At the HSE06 level, orthorhombic NbAl (space group Cmcm, no. 63) shows a computed band gap of 0.00 eV.